First-principles data

PBE+U predicts that Cs2Li2CrO4 (space group P-1) has a ΔEf of -2.0 eV atom⁻¹.

r²SCAN predicts that LuAlNb2O8 (space group Cm, monoclinic) has a ΔEf of -3.2 eV atom⁻¹.